Computed values

compound; case; theory; remark; result
Pca2₁ Hf0.5Zr0.5O2 with 12.5% Sc on cation sites, compensated by vacancies on 3.12% of O sites; (001) thin film under +2% biaxial strain, one quasirandom Hf14Zr14Sc4O62 supercell; DFT (PBEsol); not checked against measurements; computed VBM–CBM gap (counting any defect levels) 3.61 eV
reaction Al(C2H5)(EtCp)* → Al(EtCp)* + C2H5* on Al/Ni-terminated NiAl(110); -; harmonic transition-state theory on r2SCAN+rVV10//rev-vdW-DF2; the same calculation in rev-vdW-DF2 missed its lab check on barriers; "decadic logarithm of the forward rate coefficient in s⁻¹ at 200 °C 10.0; decadic logarithm of the forward rate coefficient in s⁻¹ at 300 °C 10.4; decadic logarithm of the forward rate coefficient in s⁻¹ at 400 °C 10.6; log10(k_rev/s⁻¹) at 300 °C, per site at unit coverages 8.9"
a-InGaO (In:Ga = 1:1); Ga atom (bonded to 4 O at 1.83 to 1.89 Å), no defects, quench #3; r2SCAN with semicore states; "such values missed their lab check; a learned potential made the glass"; ⁷¹Ga quadrupolar coupling constant C_Q 20.7 MHz
alpha-Al2O3; (O_i + Cl_O) complex, charge +1, atom: Cl with 4 Al at 2.17 to 2.30 Å and 8 O at 2.65 to 2.80 Å, part of the defect; PBEsol ΔSCF on r2SCAN geometries; such values missed their lab check, which had only other elements; Cl 2p XPS chemical shift vs. Cl on the O site (q = +1) 0.02 eV
CuAu-I GaAlAs2; Ge_As, atomically ordered alloy; DFT (r2SCAN); -; "Bader charge of the Ge atom in charge state 0 -1.31 e; Bader charge of the Ge atom in charge state -1 -1.38 e"
P42/nmc tetragonal HfO2 containing 12.5% gadolinium and 12.5% niobium on the metal sites; zero stress, one Hf24Gd4Nb4O64 special quasirandom structure (SQS); DFT (r2SCAN); the same calculation in r2SCAN+rVV10 missed its lab check; energy difference from the polar Pca2_1 phase, E − E(Pca2_1) -1.6 meV per formula unit
wz-AlN with a cation-site B concentration of 4.17%; (0001) thin film under +2% biaxial strain, one quasirandom Al46B2N48 supercell; DFT (PBEsol); not checked against measurements; "basal-plane static dielectric constant at fixed strain 8.89; κ_33 (static, fixed strain) 10.40"
Si(111) slab with every first-layer Si terminated by a single CH3; "surface Si atom (bonded to C and 2 Si, and to O of the adsorbate; 1.6 Å below the adsorbate-free surface's top heavy atom) beside reacted H2O2 (split into H2O (with no bond to the surface) and O (on Si)), adsorbed at a surface density of 0.87 × 10¹⁴ per cm²"; HSE06 ΔSCF on r2SCAN+rVV10 geometries; other products may be lower; "Si 2p3/2 binding energy (referenced to the vacuum level of the adsorbate-free surface, calibrated to one measured line) 103.97 eV; Si 2p3/2 relative binding energy (substrate line set to zero) 0.82 eV"
the aqueous cleavage of the Si-O bond of Si(CH3)(OH)2-OH (a cluster model of a low-k organosilicate) by HF; 3 further explicit waters, etchant at 1 mol/L, associative path; ωB97M-V/C-PCM//B3LYP-D4; "this method missed its lab check; the change with temperature is unreliable"; log10(k_Eyring/s⁻¹) per bond at 80 °C with 1 mol/L etchant 0.1
(101)-oriented α-cristobalite SiO2 with a single-silanol surface concentration of 4.9 × 10¹⁴ cm⁻²; Ga atom (bonded to 3 F, and to O of the surface) of intact adsorbed GaF3, adsorbed at a surface density of 0.61 × 10¹⁴ per cm²; HSE06 ΔSCF on r2SCAN+rVV10 geometries; "its lab check passed, but had no case like this; its calibration, in a metal, may not carry over"; Ga 2p3/2 binding energy (referenced to the vacuum level of the adsorbate-free surface, calibrated to one measured line) 1125.04 eV
a-InGaO (In:Ga = 3:1); In atom (bonded to 6 O at 2.09 to 2.25 Å), no defects, quench #4; HSE06 on r2SCAN geometries; "such values missed their lab check, which had only other elements; a learned potential made the glass"; ¹¹⁵In quadrupole coupling C_Q (eQV_zz/h) 138 MHz
the gas-phase dissociative ionization e⁻ + Ru(allyl)(cod) → Ru(cod) + allyl⁺ + 2 e⁻; cod: 1,5-cyclooctadiene; PBE0-D3(BJ)//ωB97X-D3(BJ); not checked against measurements; thermodynamic energy threshold E_thr at 0 K 10.92 eV
bare Rh(111); intact adsorbed BH3, coverage 1.01 per nm²; r2SCAN on r2SCAN+rVV10 geometries; -; adsorbate-modified work function 4.97 eV
β-Si3N4(0001) (6.0 OH/nm², 6.0 NH/nm²) after Cl substitution of 6.0 OH/nm²; in-plane supercell area: 1.50 nm2; RPBE//r2SCAN+rVV10; the starting surface has a lower form; vacuum-level shift ΔE_vac from the unmodified surface, with the slab-interior potential as reference -0.08 eV
the reaction CH3CHC(O)CHCHCHC* → CH3CHC(O)CCHCHC* + H* on Ir(111); -; optB88-vdW//rev-vdW-DF2; the same calculation in rev-vdW-DF2 missed its lab check; activation energy from the adsorbed reactant 0.87 eV
AsH2(OH) → AsH2 + OH (gas phase); -; PBE0-D3(BJ)//ωB97X-D3(BJ); not checked against measurements; BDE at 0 K 3.16 eV